Computed values

BaCuAl6 (P4/mmm) by PET-OMAD-S (machine-learned potential) -> mean atomic volume 20.0 Å³/atom
trigonal RuAl₅ (#164) by PBEsol -> mean atomic volume 15.4 Å³/atom
trigonal BaLaNi₂Sb₂ (#164) by AM05 -> density of states within about 0.2 eV of the Fermi energy 0.865 states/eV per atom
trigonal PbHgSSe (#156) by PET-OMAD-S (machine-learned potential) -> Voigt–Reuss–Hill shear modulus 15.18 GPa, modulus of elasticity (Hill average) 41.01 GPa, elastic constant C11 69.57 GPa, elastic constant C12 32.25 GPa, elastic constant C13 33.89 GPa, elastic constant C33 73.17 GPa
Ga2SbBi (P-4m2) by MS0 -> mean atomic volume 30.4 Å³/atom
monoclinic Zn₃PdAg (#15), at 7.5 gigapascals by HSE06 (remark: without LO-TO splitting) -> ω_max(Γ) 227 cm-1
CaMgAsBr (P4/nmm) by TASK -> harmonic average of the effective mass of holes over crystal directions 0.993 m0
cubic TaNiCu₄ (#216) by PBEsol -> density of states within about 0.4 eV of the Fermi energy 0.491 states/eV per atom
trigonal Fe₃Al₂Pb (#164) by PBEsol -> net magnetic moment μ 0.17 μ_B/atom
trigonal PbZnTe₂ (#156) by r2SCAN+rVV10 -> ΔHf -0.31 eV atom⁻¹
tetragonal YSc₂Rh₃ (#123) by LDA -> mean atomic volume 16.8 Å³/atom
tetragonal Ti₂V₂Pt (#139) by r2SCAN -> bulk resistivity at room temperature 37.8 μΩ-cm
rhombohedral Sc₂PC (#166) by PBEsol -> frequency of the lowest Γ-point optical mode (negative values denote imaginary frequencies) 212.2 cm-1
tetragonal InAl₄Sb₃As₂ (#119) by PBEsol -> frequency of the lowest Γ-point optical mode (negative values denote imaginary frequencies) 47.48 cm-1
tetragonal TiPd₆In (#123) by r2SCAN -> ρab (phonon-limited, 300 K) 13.02 μΩ-cm, phonon-limited electrical resistivity ρc at room temperature 25.41 μΩ-cm, electron-phonon coupling constant λ 0.216, conduction-electron mean free path at room temperature 20.09 nm
cubic calcium metagermanate perovskite by mBJ -> calculated lowest direct bandgap 3.821 eV